CaNiPH (space group P6₃mc) by MACE-MPA-0 (machine-learned potential) (remark: without LO-TO splitting) -> top optical phonon 1450 cm-1
Hg₂InGa₄ (space group C2/m) by DFT (PBEsol) -> energy of formation 0.02 eV/atom
In₂AlGaSe₆ (space group P1), uniaxial strain ∥ [001]: +1.5% by BEEF-vdW -> mean electron mass 0.17 m_e
Ba₂Ag₄InGe₃ (space group P4̄m2) by DFT (r2SCAN) -> calculated band gap 0.00 eV
AuCl₃ (space group P2₁/c), under biaxial strain of +0.75% in the (001) plane by revPBE0 -> onset of strong absorption (10 per μm) 3.528 eV, reflectance at 589 nm 13.67 %, refractive index at 589 nm 2.173, extinction coefficient at 589 nm 0.000, refractive index at 193 nm 1.532, extinction coefficient at 193 nm 1.237
Co₅Al₂ (space group R3̄m) by SevenNet-0 (machine-learned potential) -> energy of formation -0.27 eV/atom
Mo3ReS6Te2 (space group Imm2), +1.5% biaxial strain in the (010) plane by r2SCAN+D3(BJ) -> volume 20.0 Å³/atom
Ti₃Pt₄ (space group I4/mmm) by hybrid DFT (HSE06) -> volume 15.8 Å³/atom
Fe2Pt (space group P-3m1) by hybrid DFT (HSE06) -> volume 13.9 Å³/atom
Hg₆TeS₃Se₂, ultrathin sheet, ε_biax = +1.6% in plane by DFT (PBEsol) -> calculated band gap 0.37 eV
Ca₂GaTe₄ (space group P2₁/m), in the Ba₂GaTe₄ lattice by hybrid DFT (HSE06) -> calculated band gap 0.00 eV
Hg₈S₃Se₄Te (space group P4/mmm) by DFT (PBEsol) -> energy of formation -0.06 eV/atom
PdNi₂InSb (space group P3m1) by MACE-MPA-0 (machine-learned potential) -> lowest optical phonon at the zone centre (negative if imaginary) 73.08 cm⁻¹
CaZnCdSeO6 (space group R3), on the lattice of CaZnCdTeO6 by DFT (PBEsol) (remark: doubtful: a control may not isolate what it is meant to, or may not be quite as described) -> calculated smallest direct gap 1.127 eV
CoPt2Pd5 (space group I4/mmm), spins alternating (001) planes by PBEsol+SOC -> calculated band gap 0.00 eV
Sc₂AsSb (space group R3̄m), under biaxial strain of +0.75% in the (101̄0) plane by DFT (r2SCAN) -> lattice constant c 20.05 Å, density 5.138 g/cm³, mean distance to the nearest neighbour 2.804 Å, shortest distance from Sb to its first shell of neighbours 2.928 Å, longest distance from Sb to its first shell of neighbours 2.937 Å, strain normal to the (10-10) plane -0.560 %
Ag₃In₂ (space group Fddd) by r2SCAN-L -> density of states within about 0.2 eV of the Fermi level 0.325 states/eV per atom
TiIr (space group Pm3̄m), external pressure of 8 GPa by AM05 -> density of states within about 0.2 eV of the Fermi level 1.659 states/eV per atom
VP (space group I4₁md) by PET-OMAD-S (machine-learned potential) -> shear modulus (Hill average) 117.4 GPa, Young's modulus (Hill average) 290.2 GPa, elastic constant C11 324.2 GPa, elastic constant C12 160.4 GPa, elastic constant C13 111.0 GPa, elastic constant C33 259.3 GPa
Au₄Ag₂Bi₃ (space group C2/m) by DFT (PBEsol) -> mean distance from the Bi site to its first shell of neighbours 3.167 Å
Mg₂HfAl (space group P4/mmm) by hybrid DFT (HSE06) -> energy of formation -0.11 eV/atom
Fe₂Pd₂Ni₅ (space group C2/m), under biaxial strain of +1.5% in the (010) plane by PBEsol+DMFT -> largest lasting moment of a d shell in the paramagnet 2.644 μB, largest instantaneous moment of a d shell 2.833 μB
Sr₂AgHgBi₂ (space group P3m1), under biaxial strain of +0.75% in the (0001) plane by hybrid DFT (HSE06) -> density of states within about 0.4 eV of the Fermi level 0.186 states/eV per atom
Ba₃SrMg₄ (space group P4/mmm) by SevenNet-l3i5 (machine-learned potential) -> elastic constant C44 13.19 GPa, Poisson's ratio (Hill average) 0.282, longitudinal speed of sound in a polycrystal 2.950 km/s, transverse speed of sound in a polycrystal 1.625 km/s, elastic Debye temperature 157.1 K